Calculated properties

| Compound | Space group | System | Method | Remark | Result |
|---|---|---|---|---|---|
| Pb2HfGeN4 | Cm | +3% uniaxial strain along [100], other dimensions held | MACE-MPA-0 (machine-learned potential) | - | energy relative to the unstrained cell 5.552 meV/atom; uniaxial stress, positive in tension 3.425 GPa |
| BaHfO6SrTi | Cm | +2% uniaxial strain along [001], other dimensions held | PET-MAD-S 1.6 (machine-learned potential) | - | energy relative to the unstrained cell 4.932 meV/atom; uniaxial stress, positive in tension 5.819 GPa |
| Pt2NCl | P42 | +1.5% biaxial strain in the (001) plane, other dimensions held | PET-OMat-S (machine-learned potential) | - | energy relative to the unstrained cell 3.983 meV/atom; mean in-plane stress, positive in tension 1.886 GPa |
| AgAl2Cu | P-6m2 | +2% biaxial strain in the (10-10) plane | SevenNet-0 (machine-learned potential) | - | energy relative to the unstrained cell 3.460 meV/atom; mean in-plane stress, positive in tension 1.746 GPa |
| CdI2-type NiO2 | - | +0.75% biaxial strain in the (0001) plane | DFT-LDA | - | energy relative to the unstrained cell 1.438 meV/atom; mean in-plane stress, positive in tension 3.328 GPa |
| Al2O3 | R3m | +1.2% uniaxial strain along [0001] | rigid-ion Morse (force field) | - | energy relative to the unstrained cell 1.199 meV/atom; uniaxial stress, positive in tension 3.614 GPa |
| Ag2Al2S3Se | C2 | +1.5% biaxial strain in the (001) plane | MACE-MPA-0 (machine-learned potential) | - | energy relative to the unstrained cell 2.044 meV/atom; mean in-plane stress, positive in tension 0.969 GPa |
| GeO8Ti3 | Cm | +1.5% biaxial strain in the (100) plane | rigid-ion Morse (force field) | - | energy relative to the unstrained cell 4.888 meV/atom; mean in-plane stress, positive in tension 4.634 GPa |
| Co5NbTa2Ti2 | P4/mmm | +1.5% biaxial strain in the (110) plane | PET-OMAD-S (machine-learned potential) | - | energy relative to the unstrained cell 3.809 meV/atom; mean in-plane stress, positive in tension 3.022 GPa |
| Pt6GaPb | P4/mmm | +1% biaxial strain in the (100) plane | PET-OMat-S (machine-learned potential) | - | energy relative to the unstrained cell 1.254 meV/atom; mean in-plane stress, positive in tension 1.182 GPa |
| K2HgO2 | I4/mmm | +1% uniaxial strain along [110], other dimensions held | DFT (PBEsol) | - | energy relative to the unstrained cell 0.183 meV/atom; uniaxial stress, positive in tension 0.486 GPa |
| Ge2PBr | - | sheet, -1.2% uniaxial strain along a shortest lattice vector | DFT (PBE) | - | energy relative to the unstrained cell 0.950 meV/atom; uniaxial stress, positive in tension -1.159 N/m |
| KCaCO3F | P-6m2 | -3.6% biaxial strain in the (0001) plane | WC | - | energy relative to the unstrained cell 17.16 meV/atom; mean in-plane stress, positive in tension -5.897 GPa |
| PbSi2C3 | Imm2 | +2.4% uniaxial strain along [010], other dimensions held | DFT (PBE) | - | energy relative to the unstrained cell 8.063 meV/atom; uniaxial stress, positive in tension 8.424 GPa |
| HfO6Sr2Ti | P4/mmm | +1% uniaxial strain along [100] | PET-OMat-S (machine-learned potential) | - | energy relative to the unstrained cell 1.030 meV/atom; uniaxial stress, positive in tension 2.460 GPa |
| hexagonal YPdAl | P-62m | -3% biaxial strain in the (11-20) plane | PET-OMAD-S (machine-learned potential) | - | energy relative to the unstrained cell 13.88 meV/atom; mean in-plane stress, positive in tension -3.826 GPa |
| SSeZn2 | P3m1 | +1% biaxial strain in the (0001) plane | DFT (PBE) | - | energy relative to the unstrained cell 1.416 meV/atom; mean in-plane stress, positive in tension 1.277 GPa |
| wurtzite AlN | P63mc | +1.5% shear strain between [0001] and [1-100] | DFT (PBEsol) | - | energy relative to the unstrained cell 0.817 meV/atom; shear stress 1.673 GPa |
| Li7SbO6 | R3 | +1.2% shear strain between [1-100] and [11-20] | PET-OMAD-S+D3(BJ) (machine-learned potential) | - | energy relative to the unstrained cell 0.245 meV/atom; shear stress 0.683 GPa |
| GeSi | Cm | -2.4% uniaxial strain along [010] | DFT (PBEsol) | - | energy relative to the unstrained cell 5.821 meV/atom; uniaxial stress, positive in tension -3.632 GPa |
| Mg2LaTaO6 | R-3 | +1% biaxial strain in the (0001) plane | MACE-MPA-0 (machine-learned potential) | - | energy relative to the unstrained cell 2.618 meV/atom; mean in-plane stress, positive in tension 3.140 GPa |
| MnCoB4 | Pmm2 | -1.2% biaxial strain in the (001) plane | CHGNet 0.3.0 (machine-learned potential) | - | energy relative to the unstrained cell 2.988 meV/atom; mean in-plane stress, positive in tension -4.733 GPa |
| ZrAl | P4/mmm | +1.6% uniaxial strain along [001], other dimensions held | EAM (force field) | - | energy relative to the unstrained cell 1.396 meV/atom; uniaxial stress, positive in tension 1.329 GPa |
| alpha-MnTe | P6_3/mmc | -2% biaxial strain in the (0001) plane | SevenNet-l3i5 (machine-learned potential) | doubtful: it relaxed to a cell whose proportions differ from the given one's by over 8% | energy relative to the unstrained cell 5.044 meV/atom; mean in-plane stress, positive in tension -1.692 GPa |